Ba2GeS3F2 (#62) / r²SCAN shifted to the HSE06 gap / static index of refraction (electronic only) 2.04 / high-frequency dielectric constant 4.15 / refractive index at a wavelength of 589 nm 2.10 / optical anisotropy Δn in the long-wavelength limit 0.094 / double refraction for 589 nm light 0.105 / Abbe number 22
SrPbHgO2Cl2 (#8) / r²SCAN / mh* (12° from a*) 1.2 m0 / hole mass along the b-axis 3.8 m0 / valence-band hole effective mass at an angle of 12° to c 3.9 m0